We ran r2SCAN+rVV10 on a top Sr atom (originally bonded to 7 F) carrying 1 Me2amd (the surface has 1 F fewer; Me2amd = N,N'-dimethylacetamidinate) on SrF2(111) (1.29 nm² cell) and found that its atoms-in-molecules (AIM) Bader charge of Sr is 1.71 e, its total Bader charge on the ligands is -0.81 e, its outward relaxation of the Sr atom is 0.07 Å, its minimum Sr-surface bond length is 2.46 Å and its number of bonds still linking the Sr atom to the surface is 6.